Compound & System & Functional & Remark & Result \\
\hline
perovskite-phase SrTiO3 with Ca occupying 6 of the Sr sites in 8 formula units & one quasi-random cell, stress-free, space group P42mc & r2SCAN+rVV10 & not checked against measurements & average length of the bonds to calcium 2.489 Å; minimum bond length around Ca 2.320 Å; CN_eff(Ca) 7.9; maximum deviation of calcium from its ideal crystallographic position 0.44 Å; average length of the bonds to strontium 2.659 Å; minimum bond length around Sr 2.563 Å \\
perovskite CaTiO3 & (111) film at 0% biaxial strain, space group Pnma & r2SCAN+rVV10 & not checked against measurements; its symmetry isn't settled & average length of the bonds to calcium 2.468 Å; minimum bond length around Ca 2.337 Å; CN_eff(Ca) 7.7; maximum deviation of calcium from its ideal crystallographic position 0.22 Å; average length of the bonds to titanium 1.955 Å; minimum bond length around Ti 1.946 Å \\
Ruddlesden-Popper phase Ca4Sn3O10 & stress-free, space group P21/c & r2SCAN+rVV10 & not checked against measurements; the Ruddlesden-Popper cell can't hold tilts that may lower it & average length of the bonds to calcium 2.396 Å; minimum bond length around Ca 2.245 Å; CN_eff(Ca) 6; maximum deviation of calcium from its ideal crystallographic position 0.35 Å; average length of the bonds to tin 2.063 Å; minimum bond length around Sn 2.039 Å \\
CaHfO3 perovskite & (001) film at -1% biaxial strain, space group P21/m & r2SCAN+rVV10 & not checked against measurements & average length of the bonds to calcium 2.427 Å; minimum bond length around Ca 2.299 Å; CN_eff(Ca) 6.4; maximum deviation of calcium from its ideal crystallographic position 0.31 Å; average length of the bonds to hafnium 2.072 Å; minimum bond length around Hf 2.061 Å \\
perovskite (CaTiO3)_8 cell with 1 H inserted interstitially and Ga occupying 1 of the Ti positions & lowest arrangement found, stress-free, space group P1 & r2SCAN+rVV10 & not checked against measurements & average length of the bonds to calcium 2.455 Å; minimum bond length around Ca 2.308 Å; CN_eff(Ca) 7.6; maximum deviation of calcium from its ideal crystallographic position 0.37 Å; average length of the bonds to titanium 1.951 Å; minimum bond length around Ti 1.812 Å \\
CaSnO3 perovskite & stress-free, space group Pnma & r2SCAN+rVV10 & not checked against measurements & average length of the bonds to calcium 2.429 Å; minimum bond length around Ca 2.312 Å; CN_eff(Ca) 6.5; maximum deviation of calcium from its ideal crystallographic position 0.32 Å; average length of the bonds to tin 2.062 Å; minimum bond length around Sn 2.060 Å \\
perovskite CaTiO3 supercell of 8 formula units with 2 Ti replaced by Sc and 1 O removed & lowest arrangement found, stress-free, space group P1 & r2SCAN+rVV10 & not checked against measurements & average length of the bonds to calcium 2.451 Å; minimum bond length around Ca 2.267 Å; CN_eff(Ca) 7; maximum deviation of calcium from its ideal crystallographic position 0.36 Å; average length of the bonds to scandium 2.085 Å; minimum bond length around Sc 2.020 Å \\
perovskite-phase BaZrO3 with Ca occupying 6 of the Ba sites in 8 formula units & one quasi-random cell, stress-free, space group P42mc & r2SCAN+rVV10 & not checked against measurements & average length of the bonds to calcium 2.455 Å; minimum bond length around Ca 2.296 Å; CN_eff(Ca) 6.4; maximum deviation of calcium from its ideal crystallographic position 0.46 Å; average length of the bonds to barium 2.827 Å; minimum bond length around Ba 2.599 Å \\
Ti-site co-substituted CaTiO3 perovskite (1 Y + 1 Ta, 8-f.u. cell) & lowest arrangement found, stress-free, space group P1 & r2SCAN+rVV10 & not checked against measurements & average length of the bonds to calcium 2.447 Å; minimum bond length around Ca 2.272 Å; CN_eff(Ca) 7.1; maximum deviation of calcium from its ideal crystallographic position 0.34 Å; average length of the bonds to titanium 1.949 Å; minimum bond length around Ti 1.824 Å \\
Ca/Ta co-substituted rutile TiO2 (1 Ca and 2 Ta per 16 f.u., each replacing one Ti) & lowest arrangement found, stress-free, space group P1 & r2SCAN+rVV10 & not checked against measurements; the rutile cell can't hold a distortion that may lower it & average length of the bonds to calcium 2.208 Å; minimum bond length around Ca 2.188 Å; CN_eff(Ca) 6; maximum deviation of calcium from its ideal crystallographic position 0.02 Å; average length of the bonds to titanium 1.954 Å; minimum bond length around Ti 1.835 Å \\
rock-salt MgO supercell with 8 of its 16 Mg atoms replaced by Ca & one quasi-random cell, stress-free, space group P1 & r2SCAN+rVV10 & not checked against measurements & average length of the bonds to calcium 2.305 Å; minimum bond length around Ca 2.226 Å; CN_eff(Ca) 5.9; maximum deviation of calcium from its ideal crystallographic position 0.07 Å; average length of the bonds to magnesium 2.196 Å; minimum bond length around Mg 2.103 Å \\
perovskite-phase SrTiO3 with Ca occupying 7 of the Sr sites in 8 formula units & one quasi-random cell, stress-free, space group Pm & r2SCAN+rVV10 & not checked against measurements & average length of the bonds to calcium 2.484 Å; minimum bond length around Ca 2.329 Å; CN_eff(Ca) 7.9; maximum deviation of calcium from its ideal crystallographic position 0.26 Å; average length of the bonds to strontium 2.588 Å; minimum bond length around Sr 2.423 Å \\
perovskite CaZrO3 & (001) film at -1% biaxial strain, space group P21/m & r2SCAN+rVV10 & not checked against measurements & average length of the bonds to calcium 2.424 Å; minimum bond length around Ca 2.300 Å; CN_eff(Ca) 6.3; maximum deviation of calcium from its ideal crystallographic position 0.32 Å; average length of the bonds to zirconium 2.091 Å; minimum bond length around Zr 2.077 Å \\
perovskite-phase CaTiO3 with Zr occupying 3 of the Ti sites in 8 formula units & one quasi-random cell, stress-free, space group P1 & r2SCAN+rVV10 & not checked against measurements & average length of the bonds to calcium 2.451 Å; minimum bond length around Ca 2.297 Å; CN_eff(Ca) 7.1; maximum deviation of calcium from its ideal crystallographic position 0.36 Å; average length of the bonds to zirconium 2.075 Å; minimum bond length around Zr 2.049 Å \\
perovskite-phase CaTiO3 with Zr occupying 7 of the Ti sites in 8 formula units & one quasi-random cell, stress-free, space group P-1 & r2SCAN+rVV10 & not checked against measurements & average length of the bonds to calcium 2.440 Å; minimum bond length around Ca 2.299 Å; CN_eff(Ca) 6.4; maximum deviation of calcium from its ideal crystallographic position 0.35 Å; average length of the bonds to zirconium 2.093 Å; minimum bond length around Zr 2.075 Å \\
perovskite CaTiO3 with 1 Ga for Ti and 1 F for O in 8 formula units & lowest arrangement found, stress-free, space group P1 & r2SCAN+rVV10 & not checked against measurements & average length of the bonds to calcium 2.457 Å; minimum bond length around Ca 2.305 Å; CN_eff(Ca) 7.6; maximum deviation of calcium from its ideal crystallographic position 0.29 Å; average length of the bonds to titanium 1.950 Å; minimum bond length around Ti 1.803 Å \\
perovskite-phase CaTiO3 with Zr occupying 2 of the Ti sites in 8 formula units & one quasi-random cell, stress-free, space group P21 & r2SCAN+rVV10 & not checked against measurements; functionals give different space groups & average length of the bonds to calcium 2.453 Å; minimum bond length around Ca 2.287 Å; CN_eff(Ca) 7.2; maximum deviation of calcium from its ideal crystallographic position 0.32 Å; average length of the bonds to zirconium 2.069 Å; minimum bond length around Zr 2.045 Å \\
Ruddlesden-Popper phase Ca3Ti2O7 & (001) film at +2% biaxial strain, space group Cmc21 & r2SCAN+rVV10 & not checked against measurements & average length of the bonds to calcium 2.426 Å; minimum bond length around Ca 2.264 Å; CN_eff(Ca) 6.6; maximum deviation of calcium from its ideal crystallographic position 0.30 Å; average length of the bonds to titanium 1.955 Å; minimum bond length around Ti 1.902 Å \\
perovskite-phase CaTiO3 with Sn occupying 1 of the Ti sites in 8 formula units & stress-free, space group P1 & r2SCAN+rVV10 & not checked against measurements & average length of the bonds to calcium 2.457 Å; minimum bond length around Ca 2.297 Å; CN_eff(Ca) 7.5; maximum deviation of calcium from its ideal crystallographic position 0.28 Å; average length of the bonds to titanium 1.955 Å; minimum bond length around Ti 1.904 Å \\